DFT results

According to HSE06 on r²SCAN geometries, an In atom (bonded to 5 O at 2.04 to 2.28 Å) in amorphous In-Ga oxide (In:Ga = 2:1) (defect-free, quenched sample 8) (remark: such values missed their lab check, which had only other elements; a learned potential made the glass) has a quadrupole coupling C_Q of ¹¹⁵In of -197 MHz.
According to r2SCAN, an In atom (neighbours O at 2.14, 2.16, 2.16, 2.18 and 2.20 Å; H at 1.92 Å; nearest metal Zn at 2.86 Å; 1.92 Å from the defect) at an O vacancy holding one H (charge +1; as H on metal; the missing O was bonded to 3 In and 1 Zn; nearest metals In at 2.0 Å, Zn at 2.0 Å, In at 2.3 Å, In at 2.4 Å and Ga at 3.2 Å) in a-InGaZnO (In:Ga:Zn = 2:1:1) (remark: such values missed their lab check, which had only other elements; a learned potential made the glass; the sign means little, as η is near 1) has a quadrupole coupling C_Q of ¹¹⁵In of 111 MHz and a field-gradient asymmetry η of 0.97.
At the HSE06 on r²SCAN geometries level, an In atom (bonded to 5 O at 2.06 to 2.29 Å) in amorphous In-Zn oxide (In:Zn = 5:1) (defect-free, quenched sample 5) (remark: such values missed their lab check, which had only other elements; a learned potential made the glass) shows a quadrupole coupling C_Q of ¹¹⁵In of 245 MHz.
According to HSE06 on r²SCAN geometries, an In atom (bonded to 5 O; 3.33 Å from the defect) at an O vacancy holding two H (charge 0; as two H on metals; the missing O was bonded to 2 In and 1 Ga; nearest metals In at 1.8 Å, Ga at 2.0 Å, In at 2.9 Å, Zn at 3.1 Å and In at 3.3 Å) in a-InGaZnO (In:Ga:Zn = 3:1:1) (remark: such values missed their lab check, which had only other elements; a learned potential made the glass; includes a lasting rearrangement of the glass) has a quadrupole coupling C_Q of ¹¹⁵In of -130 MHz.
At the r2SCAN level, an In atom (bonded to 5 O; 3.73 Å from the defect) at an O vacancy holding one H (charge -1; as H on metal; the missing O was bonded to 3 In and 1 Zn; nearest metals Zn at 2.1 Å, In at 2.3 Å, In at 2.5 Å, In at 2.5 Å and In at 2.8 Å) in a-InGaZnO4 at a low density of 5.53 g/cm³ (remark: such values missed their lab check, which had only other elements; a learned potential made the glass; it may ionize in a larger cell; metals trap two of the electrons, and in HSE06 such forms are almost never as stable as charge +1) shows a quadrupole coupling C_Q of ¹¹⁵In of 115 MHz and a field-gradient asymmetry η of 0.50.
According to r2SCAN, an In atom (bonded to 6 O; 3.61 Å from the defect) at an O vacancy holding one H (charge -1; as H on metal; the missing O was bonded to 1 In, 1 Ga and 1 Zn; nearest metals In at 1.9 Å, Ga at 2.0 Å, Zn at 2.4 Å, In at 2.5 Å and Ga at 3.0 Å) in a-InGaZnO (In:Ga:Zn = 3:2:1) (remark: such values missed their lab check, which had only other elements; a learned potential made the glass; it may ionize in a larger cell; metals trap two of the electrons, and in HSE06 such forms are almost never as stable as charge +1; includes a lasting rearrangement of the glass) has a quadrupole coupling C_Q of ¹¹⁵In of 159 MHz and a field-gradient asymmetry η of 0.38.
According to HSE06 on r²SCAN geometries, an In atom (bonded to 6 O; 3.58 Å from the defect) at an O vacancy holding one H (charge -1; as H on metal; the missing O was bonded to 3 In and 1 Ga; nearest metals Ga at 1.7 Å, In at 1.9 Å, In at 2.4 Å, In at 2.5 Å and In at 3.6 Å) in a-InGaO (In:Ga = 3:1) (remark: such values missed their lab check, which had only other elements; a learned potential made the glass; it may ionize in a larger cell; metals trap two of the electrons, and in HSE06 such forms are almost never as stable as charge +1) has a quadrupole coupling C_Q of ¹¹⁵In of -152 MHz.
At the r2SCAN level, an In atom (bonded to 5 O; 3.10 Å from the defect) at an O vacancy (charge +2; the missing O was bonded to 1 In, 1 Ga and 1 Zn; nearest metals Zn at 2.7 Å, Zn at 2.7 Å, Ga at 2.8 Å, In at 3.1 Å and Ga at 3.6 Å) in amorphous In-Ga-Zn oxide (In:Ga:Zn = 2:1:2) (remark: such values missed their lab check, which had only other elements; a learned potential made the glass; includes a lasting rearrangement of the glass) shows a quadrupole coupling C_Q of ¹¹⁵In of 250 MHz and a field-gradient asymmetry η of 0.44.